double perovskite WCdSr₂O₆ [P2₁/c] / HSE / calculated bandgap: 4.69 eV
CaRe2O6 [P21/c] / r²SCAN / calculated bandgap: 0.00 eV
rhombohedral LaTlSe₂ [R-3m] / DD-r2SCANH with spin-orbit coupling / calculated bandgap: 2.44 eV
SrZn2Ga2 [I4/mmm] / r²SCAN / calculated bandgap: 0.00 eV